- monoclinic double perovskite Ba₂NdNbO₆ (space group #12): DFT (r2SCAN) (remark: 4f levels left out) rate of change of the band gap with pressure 17.2 meV/GPa, calculated hydrostatic deformation potential of the gap (dE_g/dlnV) -2.33 eV, calculated volume deformation potential of the minimum direct band gap -2.93 eV, K 135 GPa